| Crystal | Space group | Method | Remark | ΔEf [eV per atom] |
|---|---|---|---|---|
| ScAgSe₂ | P2₁2₁2₁, orthorhombic | r2SCAN-L | doubtful: it includes the strain energy of another functional's geometry | -1.20 |
| Ca₂IrPtSn₄ | Amm2, orthorhombic | HSE | - | -0.72 |